DFT results

trigonal Hf2 S4 Se2 Zr1 in No. 164; LDA (remark: doubtful: the gap is so narrow that the bands may be crossed or inverted); calculated band gap: 0.05 eV
rhombohedral Au3 Ni1 Sn3 in No. 148; rev-vdW-DF2; calculated band gap: 0.00 eV
rhombohedral perovskite lanthanum orthochromite, +3% biaxial strain in the (10-10) plane; GGA-PBEsol; calculated band gap: 1.30 eV; vs observed: unstrained LaCrO3 (Pnma): band gap = 3.21 eV (powder)
tetragonal Au1 Hf2 Ni2 in No. 127; PBEsol+DMFT; calculated band gap: 0.00 eV
monoclinic Au2 Pd6 W1 in No. 12; r²SCAN; calculated band gap: 0.00 eV
monoclinic Pb1 S3 in No. 11, at 3 GPa; LDA; calculated band gap: 0.00 eV
monoclinic Cl2 Ge1 Se1 Sr4 in No. 10; PBE0; calculated band gap: 1.11 eV
tetragonal Cu3 Ga4 Pd1 Y2 in No. 115; PBEsol+DMFT; calculated band gap: 0.00 eV